Computed values

- wurtzite ZnO (P63mc), In on Zn's site next to Na on Zn's site, charge 0, Cs symmetry: PBEsol at r²SCAN's lattice average distance between the defect Na atom and 4 neighboring O atoms 2.182 Å